DFT results

one tungsten atom on an unsupported hexagonal BN monolayer with a 21.8° tilt boundary of five- and seven-membered rings, with B-B bonds
functional: RPBE on r²SCAN+rVV10 geometries
remark: not checked against measurements; assumes that the spin changes freely
activation energy for passing through the sheet from above, starting from the landing site: 1.31 eV
energy barrier for penetration through the sheet from below, measured from the landing site: 0.91 eV

isolated Sc⁰–Re⁰ atom pair, lowest electronic state found, head-on collision, by centre-of-mass energy
functional: scalar-relativistic Hartree-Fock
remark: not checked against measurements; lacks spin-orbit coupling, which matters here
turning-point distance for a collision energy of 10 eV: 1.609 Å
turning-point distance for a collision energy of 30 eV: 1.340 Å
turning-point distance for a collision energy of 100 eV: 1.071 Å

substitutional B at the Al site 2.7 Å below the Al-terminated γ-TiAl(110) surface, indices of the four-atom cell
functional: RPBE on rescaled rev-vdW-DF2 geometries
remark: the same calculation in rev-vdW-DF2 missed its lab check on pure metals
ΔE for host + BH$_{3}$(g) → host with B in place of one Al + 3/2 H$_{2}$(g) + Al(s): 0.96 eV
seg. energy (ref. like site at depth 5.5 Å, negative favors this site): 0.09 eV

wurtzite AlN with In on 41.7% of the cation sites, stress-free, one quasi-random Al28In20N48 cell
functional: HSE06
remark: this method missed its lab check
calculated E$_{gap}$ (counting any defect levels): 2.90 eV

pristine ruthenium (0001) substrate, surface Ru atom (bonded to H and 9 Ru; level with the adsorbate-free surface's top heavy atom; one of 2 alike) beside the adsorbed product of the step NH3 → NH2* + H* (NH3 dissociates at a bond to H), coverage 0.99 per nm²
functional: r²SCAN+rVV10
remark: the product may have lower forms
interatomic distance between bonded Ru and H atoms: 1.91 Å
shortest Ru–Ru bond: 2.58 Å
length of the longest ruthenium–ruthenium bond: 2.76 Å

isolated Y⁰–Sn⁰ atom pair, lowest electronic state found, relative to the separate atoms
functional: scalar-relativistic ωB97M-V
remark: not checked against measurements
interaction potential at an internuclear distance of 0.7 Å: 979.6 eV
interaction potential at an internuclear distance of 0.8 Å: 587.3 eV
interaction potential at an internuclear distance of 0.9 Å: 363.0 eV
interaction potential at an internuclear distance of 1 Å: 234.0 eV
interaction potential at an internuclear distance of 1.1 Å: 155.9 eV
interaction potential at an internuclear distance of 1.2 Å: 105.9 eV

wurtzite gallium(III) nitride (P6$_{3}$mc, No. 186), carbon interstitial (C$_{i}$)
functional: HSE06
nearest-neighbor C-N distance (charge state +4): 1.22 Å
nearest-neighbor C-N distance (charge state +2): 1.16 Å
nearest-neighbor C-N distance (charge state +1): 1.23 Å
nearest-neighbor C-N distance (charge state 0): 1.31 Å
nearest-neighbor C-N distance (charge state -1): 1.39 Å

gaseous SiCl3(OtBu), name: (tert-butoxy)trichlorosilane
functional: ωB97X-D3(BJ)
Hirshfeld atomic charge of Si: 0.40 e
Hirshfeld q$_{min}$(Cl): -0.11 e
most positive stockholder (Hirshfeld) charge of any Cl atom: -0.10 e
Hirshfeld charge of the tert-butoxy group: -0.08 e